Calculated properties

Ca6Al2Bi (space group Immm)
functional: DFT (r2SCAN)
ε2^inter(3 eV): 6.4
ε2^inter(5 eV): 4.7

Nb5Ga3 (space group I4/mcm)
functional: DFT (r2SCAN)
ε2^inter(0.5 eV): 87
ε2^inter(0.75 eV): 39
ε2^inter(1 eV): 38
ε2^inter(1.25 eV): 31
ε2^inter(1.5 eV): 29
ε2^inter(2 eV): 23

HfSnSb (space group P4/nmm)
functional: DFT (r2SCAN)
ε2^inter(0.5 eV): 21
ε2^inter(0.75 eV): 20
ε2^inter(1 eV): 20
ε2^inter(1.25 eV): 14
ε2^inter(1.5 eV): 13
ε2^inter(2 eV): 16

Ca3Ag4Au4 (space group Immm)
functional: DFT (r2SCAN)
ε2^inter(3 eV): 4.3
ε2^inter(5 eV): 4.8

La4MgAg5 (space group P4/mmm)
functional: DFT (r2SCAN)
ε2^inter(3 eV): 7.1
ε2^inter(5 eV): 4.6

Ca3Au4Al2 (space group C2/m)
functional: DFT (r2SCAN)
ε2^inter(3 eV): 6.4
ε2^inter(5 eV): 5.3

Na6PtGe2 (space group R-3m)
functional: DFT (r2SCAN)
ε2^inter(0.5 eV): 9.2
ε2^inter(0.75 eV): 21
ε2^inter(1 eV): 18
ε2^inter(1.25 eV): 26
ε2^inter(1.5 eV): 16
ε2^inter(2 eV): 5.5

U2OsC2 (space group I4/mmm)
functional: DFT (r2SCAN)
ε2^inter(0.5 eV): 84
ε2^inter(0.75 eV): 51
ε2^inter(1 eV): 37
ε2^inter(1.25 eV): 36
ε2^inter(1.5 eV): 33
ε2^inter(2 eV): 21

CaNiCu (space group Cm)
functional: DFT (r2SCAN)
ε2^inter(0.5 eV): 56
ε2^inter(0.75 eV): 35
ε2^inter(1 eV): 31
ε2^inter(1.25 eV): 23
ε2^inter(1.5 eV): 19
ε2^inter(2 eV): 14

Ni5Al (space group P-62m)
functional: DFT (r2SCAN)
ε2^inter(3 eV): 11
ε2^inter(5 eV): 7.1

V6W5Ge (space group Immm)
functional: DFT (r2SCAN)
ε2^inter(0.5 eV): 79
ε2^inter(0.75 eV): 67
ε2^inter(1 eV): 60
ε2^inter(1.25 eV): 48
ε2^inter(1.5 eV): 37
ε2^inter(2 eV): 26

Pd3CuAl4 (space group P4/mmm)
functional: DFT (r2SCAN)
ε2^inter(3 eV): 12
ε2^inter(5 eV): 5.5